Relaxed structures from a DFT study of interstitial Li at the threading edge (a-type) dislocation in AlN (P63mc)

They can include metastable forms and reference structures, such as a clean host or a free molecule. Learned potentials proposed many of the starting structures, and made any amorphous part.

The defect in the perfect supercell (Al336LiN336, charge -1), relaxed in r2SCAN:
673
Lattice="17.088 -18.8346 0 20.1949 18.8346 0 0 0 9.9566" pbc="T T T"
N 17.138 -17.009 1.843
N 32.62 -0.896 1.847
N 35.73 -0.896 1.847
N 31.016 1.825 1.843
N 34.175 1.798 1.847
N 17.087 15.19 1.843
N 15.536 -14.353 1.889
N 18.655 -14.335 1.881
N 21.758 -14.343 1.885
N 10.872 -11.658 1.886
N 13.98 -11.661 1.885
N 17.088 -11.658 1.887
N 20.202 -11.651 1.885
N 23.307 -11.654 1.887
N 9.318 -8.967 1.887
N 12.426 -8.969 1.887
N 15.533 -8.969 1.887
N 18.641 -8.967 1.888
N 21.751 -8.964 1.887
N 24.858 -8.965 1.887
N 7.765 -6.276 1.887
N 10.873 -6.278 1.888
N 13.98 -6.279 1.888
N 17.087 -6.279 1.888
N 20.195 -6.277 1.888
N 23.303 -6.275 1.888
N 26.41 -6.275 1.887
N 29.516 -6.277 1.886
N 6.211 -3.586 1.887
N 9.319 -3.588 1.888
N 12.426 -3.589 1.888
N 15.533 -3.589 1.888
N 18.64 -3.589 1.888
N 21.748 -3.588 1.888
N 24.856 -3.586 1.887
N 27.964 -3.584 1.885
N 31.074 -3.585 1.889
N 1.549 -0.89 1.889
N 4.66 -0.895 1.886
N 7.767 -0.897 1.888
N 10.874 -0.899 1.888
N 13.98 -0.899 1.889
N 17.086 -0.899 1.889
N 20.193 -0.899 1.888
N 23.3 -0.897 1.887
N 26.407 -0.896 1.886
N 29.518 -0.891 1.889
N 3.124 1.801 1.881
N 6.223 1.797 1.885
N 9.325 1.794 1.887
N 12.428 1.791 1.888
N 15.533 1.79 1.888
N 18.638 1.791 1.888
N 21.742 1.793 1.887
N 24.844 1.796 1.885
N 27.943 1.801 1.881
N 7.773 4.487 1.887
N 10.876 4.483 1.888
N 13.98 4.481 1.888
N 17.085 4.48 1.888
N 20.19 4.482 1.887
N 23.294 4.485 1.886
N 26.397 4.491 1.884
N 29.5 4.499 1.881
N 32.619 4.481 1.889
N 9.323 7.177 1.887
N 12.427 7.171 1.887
N 15.532 7.169 1.887
N 18.639 7.169 1.887
N 21.744 7.173 1.886
N 24.848 7.179 1.886
N 27.953 7.184 1.885
N 10.875 9.867 1.887
N 13.978 9.857 1.885
N 17.086 9.855 1.884
N 20.194 9.858 1.885
N 23.298 9.868 1.887
N 26.403 9.871 1.887
N 15.529 12.539 1.881
N 18.643 12.54 1.88
N 21.745 12.559 1.886
N 24.851 12.56 1.887
N 20.188 15.25 1.889
N 23.297 15.251 1.885
Al 34.175 -1.832 2.399
Al 32.587 0.919 2.399
Al 35.763 0.919 2.399
Al 13.98 -15.273 2.496
Al 17.098 -15.24 2.474
Al 20.2 -15.242 2.472
Al 12.427 -12.566 2.478
Al 15.532 -12.566 2.478
Al 21.752 -12.551 2.475
Al 18.645 -12.55 2.474
Al 10.873 -9.868 2.476
Al 13.979 -9.872 2.476
Al 17.086 -9.868 2.477
Al 20.197 -9.861 2.476
Al 23.305 -9.861 2.477
Al 26.41 -9.863 2.477
Al 9.318 -7.175 2.477
Al 12.426 -7.178 2.477
Al 15.533 -7.178 2.477
Al 18.641 -7.176 2.477
Al 21.75 -7.172 2.477
Al 24.859 -7.171 2.477
Al 27.965 -7.171 2.476
Al 4.652 -4.479 2.476
Al 7.762 -4.483 2.477
Al 10.871 -4.486 2.477
Al 13.979 -4.487 2.478
Al 17.087 -4.487 2.478
Al 20.195 -4.485 2.477
Al 23.305 -4.482 2.477
Al 26.415 -4.479 2.476
Al 29.524 -4.476 2.478
Al 3.095 -1.787 2.478
Al 6.208 -1.792 2.477
Al 9.318 -1.795 2.477
Al 12.426 -1.796 2.478
Al 15.533 -1.797 2.478
Al 18.64 -1.796 2.478
Al 21.749 -1.794 2.477
Al 24.859 -1.792 2.477
Al 27.972 -1.788 2.478
Al 31.092 -1.778 2.496
Al 1.563 0.906 2.474
Al 4.666 0.899 2.474
Al 7.769 0.897 2.476
Al 10.874 0.895 2.477
Al 13.98 0.894 2.478
Al 17.086 0.894 2.478
Al 20.192 0.895 2.477
Al 23.297 0.897 2.476
Al 26.401 0.899 2.474
Al 29.504 0.906 2.474
Al 6.217 3.59 2.475
Al 9.322 3.587 2.477
Al 12.427 3.585 2.477
Al 15.533 3.585 2.477
Al 18.639 3.585 2.477
Al 21.745 3.586 2.476
Al 24.85 3.589 2.475
Al 27.954 3.593 2.472
Al 31.056 3.595 2.474
Al 7.769 6.281 2.476
Al 10.874 6.277 2.477
Al 13.979 6.275 2.477
Al 17.086 6.275 2.476
Al 20.193 6.276 2.476
Al 23.298 6.279 2.476
Al 26.403 6.283 2.475
Al 29.509 6.285 2.474
Al 12.426 8.967 2.476
Al 15.532 8.965 2.475
Al 18.64 8.965 2.475
Al 21.747 8.968 2.476
Al 24.851 8.973 2.476
Al 27.957 8.974 2.476
Al 13.978 11.655 2.474
Al 17.086 11.653 2.472
Al 20.195 11.655 2.474
Al 23.296 11.665 2.476
Al 26.403 11.664 2.476
Al 15.534 14.34 2.474
Al 18.639 14.34 2.474
Al 21.737 14.359 2.478
Al 20.169 17.057 2.496
N 34.175 -1.953 4.233
N 32.482 0.98 4.233
N 35.868 0.98 4.233
N 13.98 -15.304 4.39
N 17.118 -15.212 4.371
N 20.211 -15.236 4.372
N 12.427 -12.565 4.376
N 15.532 -12.565 4.377
N 18.652 -12.539 4.373
N 21.755 -12.548 4.375
N 10.872 -9.866 4.376
N 13.98 -9.869 4.376
N 17.087 -9.866 4.376
N 20.199 -9.857 4.376
N 23.305 -9.86 4.376
N 26.41 -9.864 4.376
N 9.318 -7.173 4.377
N 12.426 -7.176 4.377
N 15.533 -7.176 4.377
N 18.641 -7.174 4.377
N 21.75 -7.17 4.377
N 24.858 -7.171 4.377
N 27.964 -7.172 4.376
N 4.654 -4.479 4.376
N 7.764 -4.482 4.377
N 10.872 -4.485 4.377
N 13.979 -4.486 4.377
N 17.087 -4.486 4.378
N 20.195 -4.484 4.377
N 23.303 -4.481 4.377
N 26.413 -4.48 4.376
N 29.524 -4.476 4.376
N 3.095 -1.787 4.376
N 6.211 -1.792 4.376
N 9.32 -1.794 4.377
N 12.426 -1.796 4.378
N 15.533 -1.796 4.378
N 18.64 -1.796 4.378
N 21.747 -1.794 4.377
N 24.856 -1.792 4.376
N 27.972 -1.788 4.376
N 31.119 -1.763 4.39
N 1.596 0.909 4.371
N 4.678 0.9 4.373
N 7.775 0.896 4.376
N 10.876 0.895 4.377
N 13.98 0.894 4.377
N 17.085 0.894 4.377
N 20.19 0.894 4.377
N 23.292 0.896 4.375
N 26.389 0.899 4.373
N 29.471 0.909 4.371
N 6.223 3.591 4.375
N 9.324 3.587 4.376
N 12.427 3.584 4.377
N 15.533 3.583 4.377
N 18.638 3.584 4.377
N 21.743 3.586 4.376
N 24.845 3.59 4.375
N 27.944 3.598 4.372
N 31.037 3.622 4.371
N 7.771 6.281 4.376
N 10.874 6.276 4.376
N 13.979 6.273 4.376
N 17.086 6.272 4.376
N 20.192 6.274 4.376
N 23.297 6.278 4.375
N 26.4 6.286 4.375
N 29.503 6.296 4.373
N 12.423 8.962 4.375
N 15.531 8.959 4.375
N 18.641 8.96 4.375
N 21.749 8.964 4.375
N 24.85 8.974 4.376
N 27.955 8.978 4.375
N 13.972 11.643 4.373
N 17.086 11.642 4.372
N 20.2 11.644 4.372
N 23.297 11.664 4.376
N 26.404 11.665 4.376
N 15.52 14.309 4.371
N 18.653 14.309 4.371
N 21.737 14.359 4.376
N 20.142 17.073 4.39
Al 17.128 -17.015 4.929
Al 32.811 -0.785 4.922
Al 35.539 -0.785 4.922
Al 34.175 1.577 4.922
Al 31.027 1.82 4.929
Al 17.087 15.202 4.929
Al 15.521 -14.385 4.955
Al 18.656 -14.332 4.96
Al 21.757 -14.343 4.963
Al 10.875 -11.667 4.962
Al 13.98 -11.672 4.963
Al 17.084 -11.668 4.962
Al 20.201 -11.651 4.964
Al 23.306 -11.654 4.965
Al 9.319 -8.969 4.965
Al 12.427 -8.974 4.965
Al 15.532 -8.974 4.965
Al 18.64 -8.97 4.965
Al 21.751 -8.964 4.966
Al 24.858 -8.964 4.966
Al 7.763 -6.277 4.965
Al 10.872 -6.28 4.966
Al 13.979 -6.282 4.966
Al 17.086 -6.281 4.966
Al 20.195 -6.278 4.966
Al 23.305 -6.274 4.966
Al 26.414 -6.272 4.965
Al 29.522 -6.269 4.962
Al 6.207 -3.585 4.965
Al 9.317 -3.588 4.966
Al 12.425 -3.59 4.966
Al 15.533 -3.591 4.967
Al 18.641 -3.589 4.967
Al 21.75 -3.587 4.966
Al 24.861 -3.584 4.965
Al 27.974 -3.579 4.963
Al 31.094 -3.557 4.955
Al 1.514 -0.887 4.955
Al 4.649 -0.894 4.962
Al 7.763 -0.897 4.965
Al 10.872 -0.899 4.966
Al 13.979 -0.9 4.967
Al 17.087 -0.9 4.967
Al 20.194 -0.899 4.966
Al 23.304 -0.897 4.965
Al 26.418 -0.894 4.962
Al 29.553 -0.887 4.955
Al 3.127 1.801 4.96
Al 6.222 1.796 4.964
Al 9.323 1.793 4.966
Al 12.427 1.791 4.967
Al 15.533 1.791 4.967
Al 18.639 1.791 4.967
Al 21.743 1.793 4.966
Al 24.845 1.795 4.964
Al 27.939 1.801 4.96
Al 32.633 4.45 4.955
Al 7.771 4.487 4.965
Al 10.875 4.483 4.966
Al 13.98 4.481 4.966
Al 17.086 4.481 4.966
Al 20.191 4.482 4.966
Al 23.296 4.485 4.965
Al 26.398 4.491 4.963
Al 29.498 4.502 4.96
Al 9.323 7.178 4.966
Al 12.426 7.172 4.966
Al 15.532 7.17 4.965
Al 18.639 7.17 4.965
Al 21.746 7.173 4.965
Al 24.849 7.18 4.965
Al 27.954 7.185 4.964
Al 10.876 9.87 4.965
Al 13.977 9.858 4.964
Al 17.086 9.856 4.963
Al 20.195 9.859 4.964
Al 23.296 9.871 4.964
Al 26.403 9.872 4.965
Al 15.528 12.536 4.96
Al 18.645 12.537 4.96
Al 21.739 12.566 4.962
Al 24.848 12.563 4.965
Al 20.168 15.278 4.955
Al 23.288 15.256 4.963
Li 34.175 0.002 6.558
N 17.087 15.199 6.85
N 17.131 -17.013 6.85
N 15.538 -14.35 6.859
N 18.661 -14.332 6.86
N 21.76 -14.342 6.863
N 10.87 -11.657 6.863
N 13.98 -11.66 6.864
N 17.09 -11.657 6.863
N 23.308 -11.654 6.865
N 20.203 -11.649 6.864
N 9.318 -8.966 6.865
N 12.426 -8.969 6.865
N 15.533 -8.969 6.865
N 18.642 -8.967 6.865
N 21.752 -8.963 6.865
N 24.858 -8.965 6.865
N 7.765 -6.276 6.865
N 10.873 -6.278 6.866
N 13.98 -6.279 6.866
N 17.087 -6.279 6.866
N 20.195 -6.277 6.866
N 23.303 -6.275 6.866
N 26.41 -6.275 6.865
N 29.516 -6.279 6.863
N 6.212 -3.586 6.865
N 9.319 -3.588 6.866
N 12.426 -3.589 6.867
N 15.533 -3.589 6.867
N 18.64 -3.589 6.867
N 21.748 -3.588 6.866
N 24.856 -3.586 6.865
N 27.963 -3.585 6.864
N 31.072 -3.588 6.859
N 1.553 -0.89 6.859
N 4.661 -0.894 6.863
N 7.768 -0.897 6.865
N 10.874 -0.899 6.866
N 13.98 -0.899 6.867
N 17.086 -0.899 6.867
N 20.192 -0.899 6.866
N 23.299 -0.897 6.865
N 26.406 -0.894 6.863
N 29.514 -0.891 6.859
N 32.63 -0.89 6.948
N 35.72 -0.89 6.948
N 3.13 1.805 6.86
N 6.225 1.798 6.864
N 9.325 1.794 6.866
N 12.428 1.791 6.866
N 15.533 1.79 6.867
N 18.638 1.791 6.866
N 21.741 1.793 6.866
N 24.842 1.797 6.864
N 27.937 1.805 6.86
N 31.024 1.821 6.85
N 34.175 1.786 6.948
N 7.774 4.488 6.865
N 10.876 4.483 6.866
N 13.98 4.48 6.866
N 17.085 4.48 6.866
N 20.19 4.481 6.866
N 23.294 4.485 6.865
N 26.395 4.492 6.863
N 29.494 4.502 6.86
N 32.617 4.485 6.859
N 9.323 7.177 6.866
N 12.427 7.171 6.865
N 15.532 7.168 6.865
N 18.639 7.168 6.865
N 21.744 7.172 6.865
N 24.847 7.18 6.864
N 27.952 7.185 6.864
N 10.875 9.866 6.865
N 13.977 9.855 6.864
N 17.086 9.853 6.863
N 20.194 9.856 6.864
N 23.297 9.868 6.864
N 26.403 9.872 6.865
N 15.529 12.532 6.86
N 18.643 12.533 6.86
N 21.745 12.557 6.863
N 24.851 12.56 6.865
N 20.19 15.247 6.859
N 23.298 15.25 6.864
Al 13.98 -15.252 7.445
Al 17.102 -15.223 7.441
Al 12.425 -12.562 7.449
Al 15.534 -12.562 7.449
Al 29.522 -4.479 7.449
Al 3.099 -1.788 7.449
Al 27.968 -1.788 7.449
Al 31.074 -1.788 7.445
Al 1.579 0.901 7.441
Al 29.488 0.9 7.441
Al 31.053 3.612 7.44
Al 15.522 14.328 7.441
Al 18.652 14.328 7.44
Al 21.74 14.356 7.449
Al 20.188 17.046 7.445
Al 20.204 -15.239 7.451
Al 21.753 -12.551 7.454
Al 18.647 -12.546 7.453
Al 10.872 -9.867 7.453
Al 13.979 -9.871 7.454
Al 17.087 -9.867 7.453
Al 20.197 -9.86 7.455
Al 23.305 -9.861 7.455
Al 26.41 -9.863 7.455
Al 9.317 -7.174 7.455
Al 12.426 -7.178 7.455
Al 15.533 -7.178 7.455
Al 18.641 -7.175 7.455
Al 21.751 -7.171 7.455
Al 24.858 -7.171 7.455
Al 27.965 -7.172 7.453
Al 4.653 -4.479 7.454
Al 7.763 -4.483 7.455
Al 10.871 -4.486 7.455
Al 13.979 -4.487 7.456
Al 17.087 -4.487 7.456
Al 20.195 -4.484 7.455
Al 23.305 -4.482 7.455
Al 26.414 -4.48 7.454
Al 34.175 -1.907 7.532
Al 6.209 -1.792 7.453
Al 9.318 -1.795 7.455
Al 12.426 -1.796 7.456
Al 15.533 -1.797 7.456
Al 18.64 -1.796 7.456
Al 21.748 -1.794 7.455
Al 24.858 -1.792 7.453
Al 4.669 0.899 7.453
Al 7.77 0.897 7.455
Al 10.875 0.895 7.456
Al 13.98 0.894 7.456
Al 17.086 0.894 7.456
Al 20.192 0.895 7.456
Al 23.296 0.896 7.455
Al 26.398 0.899 7.453
Al 32.522 0.957 7.532
Al 35.828 0.957 7.532
Al 6.219 3.59 7.454
Al 9.322 3.587 7.455
Al 12.427 3.585 7.456
Al 15.533 3.584 7.456
Al 18.639 3.585 7.455
Al 21.744 3.586 7.455
Al 24.849 3.589 7.454
Al 27.951 3.595 7.451
Al 7.77 6.281 7.455
Al 10.874 6.277 7.455
Al 13.979 6.275 7.455
Al 17.086 6.274 7.455
Al 20.193 6.276 7.455
Al 23.298 6.279 7.454
Al 26.402 6.284 7.453
Al 29.507 6.289 7.452
Al 12.425 8.966 7.455
Al 15.532 8.963 7.454
Al 18.64 8.964 7.453
Al 21.747 8.967 7.454
Al 24.85 8.973 7.454
Al 27.957 8.975 7.454
Al 17.086 11.649 7.451
Al 13.976 11.651 7.453
Al 20.197 11.652 7.452
Al 23.296 11.664 7.453
Al 26.403 11.665 7.454
N 17.098 -15.226 9.338
N 1.574 0.899 9.338
N 29.493 0.898 9.338
N 31.057 3.609 9.338
N 15.522 14.333 9.338
N 18.651 14.333 9.338
N 13.98 -15.222 9.35
N 20.204 -15.24 9.351
N 15.537 -12.55 9.351
N 21.753 -12.55 9.353
N 12.423 -12.55 9.351
N 18.648 -12.544 9.352
N 10.871 -9.862 9.354
N 13.98 -9.864 9.354
N 17.089 -9.862 9.354
N 20.198 -9.858 9.354
N 23.304 -9.861 9.355
N 26.409 -9.865 9.355
N 9.318 -7.173 9.355
N 12.426 -7.175 9.355
N 15.533 -7.175 9.355
N 18.642 -7.173 9.355
N 21.75 -7.171 9.355
N 24.856 -7.172 9.355
N 27.961 -7.176 9.354
N 4.658 -4.482 9.354
N 7.765 -4.483 9.355
N 10.873 -4.484 9.355
N 13.98 -4.485 9.356
N 17.087 -4.485 9.356
N 20.194 -4.484 9.355
N 23.302 -4.482 9.355
N 26.408 -4.483 9.354
N 29.513 -4.488 9.351
N 3.111 -1.791 9.351
N 6.215 -1.793 9.354
N 9.321 -1.794 9.355
N 12.427 -1.796 9.356
N 15.533 -1.796 9.356
N 18.639 -1.795 9.356
N 21.746 -1.794 9.355
N 24.852 -1.793 9.354
N 27.956 -1.792 9.351
N 31.048 -1.803 9.35
N 34.175 -1.827 9.391
N 4.672 0.899 9.352
N 7.772 0.897 9.354
N 10.876 0.895 9.355
N 13.98 0.894 9.356
N 17.085 0.894 9.356
N 20.19 0.895 9.355
N 23.294 0.896 9.354
N 26.396 0.898 9.352
N 32.591 0.917 9.391
N 35.759 0.917 9.391
N 6.22 3.59 9.353
N 9.323 3.587 9.355
N 12.427 3.585 9.355
N 15.533 3.584 9.355
N 18.638 3.584 9.355
N 21.743 3.586 9.355
N 24.848 3.589 9.353
N 27.952 3.594 9.351
N 7.77 6.28 9.354
N 10.874 6.276 9.355
N 13.979 6.274 9.355
N 17.086 6.273 9.355
N 20.192 6.275 9.354
N 23.298 6.278 9.354
N 26.402 6.284 9.353
N 29.507 6.29 9.352
N 12.424 8.964 9.354
N 15.532 8.962 9.353
N 18.64 8.962 9.353
N 21.748 8.965 9.354
N 24.851 8.972 9.354
N 27.957 8.976 9.354
N 13.975 11.649 9.352
N 17.086 11.65 9.351
N 20.198 11.65 9.352
N 23.3 11.66 9.353
N 26.405 11.664 9.354
N 21.749 14.348 9.351
N 20.213 17.032 9.35
Al 17.126 -17.016 9.936
Al 15.534 -14.348 9.945
Al 18.648 -14.341 9.94
Al 21.753 -14.346 9.942
Al 10.872 -11.659 9.943
Al 13.98 -11.663 9.942
Al 17.087 -11.659 9.943
Al 20.198 -11.654 9.943
Al 23.305 -11.656 9.944
Al 9.318 -8.968 9.943
Al 12.426 -8.971 9.944
Al 15.533 -8.971 9.944
Al 18.641 -8.968 9.944
Al 21.751 -8.965 9.944
Al 24.857 -8.965 9.944
Al 7.764 -6.277 9.944
Al 10.872 -6.279 9.944
Al 13.979 -6.281 9.945
Al 17.087 -6.28 9.945
Al 20.195 -6.278 9.945
Al 23.304 -6.275 9.944
Al 26.411 -6.274 9.943
Al 29.516 -6.276 9.943
Al 6.209 -3.586 9.943
Al 9.318 -3.588 9.944
Al 12.425 -3.59 9.945
Al 15.533 -3.59 9.945
Al 18.641 -3.589 9.945
Al 21.749 -3.587 9.944
Al 24.858 -3.585 9.944
Al 27.966 -3.583 9.942
Al 31.068 -3.586 9.945
Al 1.552 -0.895 9.945
Al 4.658 -0.895 9.943
Al 7.765 -0.897 9.944
Al 10.873 -0.899 9.945
Al 13.979 -0.9 9.945
Al 17.087 -0.899 9.945
Al 20.194 -0.899 9.945
Al 23.301 -0.897 9.944
Al 26.409 -0.895 9.943
Al 29.514 -0.895 9.945
Al 32.606 -0.904 9.924
Al 35.744 -0.904 9.924
Al 3.116 1.798 9.94
Al 6.218 1.796 9.943
Al 9.322 1.793 9.944
Al 12.427 1.792 9.945
Al 15.533 1.791 9.945
Al 18.639 1.791 9.945
Al 21.744 1.793 9.944
Al 24.849 1.795 9.943
Al 27.951 1.797 9.94
Al 31.029 1.818 9.936
Al 34.175 1.814 9.924
Al 7.77 4.486 9.944
Al 10.874 4.483 9.945
Al 13.98 4.482 9.945
Al 17.086 4.482 9.945
Al 20.192 4.483 9.944
Al 23.297 4.485 9.944
Al 26.402 4.489 9.942
Al 29.507 4.494 9.939
Al 32.621 4.487 9.945
Al 9.322 7.177 9.944
Al 12.427 7.173 9.944
Al 15.533 7.172 9.944
Al 18.639 7.172 9.944
Al 21.746 7.174 9.944
Al 24.85 7.178 9.943
Al 27.956 7.181 9.943
Al 10.875 9.868 9.944
Al 13.979 9.861 9.943
Al 17.086 9.861 9.942
Al 20.194 9.862 9.943
Al 23.298 9.869 9.943
Al 26.404 9.87 9.943
Al 15.53 12.548 9.94
Al 18.643 12.548 9.939
Al 21.745 12.559 9.942
Al 24.85 12.561 9.943
Al 17.087 15.204 9.936
Al 20.193 15.249 9.945
Al 23.295 15.252 9.942
